Computed values

r2SCAN run on ZnPtPd6 in Fm-3m finished: formation energy = -0.20 eV per atom
r²SCAN+U+rVV10 run on SnCrCsCl6 in P312 finished: electron effective mass = 23.00 electron masses
r2SCAN run on AlMoTaTi in P4mm finished: formation energy = -0.31 eV per atom
r2SCAN run on Ag5LuRa2S6 in C2/m finished: mean Bader charge (Ag) = 0.34 e, mean Bader charge (Ra) = 1.52 e, mean Bader charge (Lu) = 2.01 e, mean Bader charge (S) = -1.12 e
r2SCAN run on OsLaRb2O6 in Fm-3m finished: nearest neighbours (Os–O) = 1.88 Å, nearest neighbours (La–O) = 2.40 Å, nearest neighbours (Rb–O) = 3.04 Å
r2SCAN run on Ni7Y3As4 in C2/m finished: states at the Fermi level per eV per atom of its element (Y 4d) = 0.36, states at the Fermi level per eV per atom of its element (Ni 3d) = 0.79, states at the Fermi level per eV per atom of its element (As 4s) = 0.022, states at the Fermi level per eV per atom of its element (As 4p) = 0.35
r2SCAN run on Ir3La8 in R-3 finished: resistivity times mean free path along worst axis = 32.8 ×10⁻¹⁶ Ω m²
r²SCAN+U run on Co2BaCs2O6 in C2/m finished: calculated band gap = 0.97 eV
r2SCAN run on RhRuScGe in F-43m finished: interband ε2 (0.5 eV) = 27, interband ε2 (0.75 eV) = 20, interband ε2 (1 eV) = 23, interband ε2 (1.25 eV) = 25, interband ε2 (1.5 eV) = 24, interband ε2 (2 eV) = 24
r2SCAN run on AlZr6As2 in P-62m finished: calculated band gap = 0.00 eV
r²SCAN+rVV10 shifted to the HSE06 gap run on C12H8Cl3NO2S in P-1 finished: onset of direct absorption at 1 per μm = 4.74 eV, calculated onset above band gap = 0.01 eV, onset of direct absorption at 10 per μm = 4.88 eV, direct absorption at 589 nm = 0.00 per μm, efficiency of an ideal solar cell 0.5 μm thick by direct absorption = 0.0 %
r2SCAN run on Pt3CaP in P4mm finished: plasma frequency = 5.00 eV, rms Fermi velocity = 5.62 ×10⁵ m/s, resistivity times mean free path = 12.6 ×10⁻¹⁶ Ω m², lowest plasma frequency = 4.29 eV, highest plasma frequency = 6.17 eV, resistivity times mean free path along best axis = 8.69 ×10⁻¹⁶ Ω m²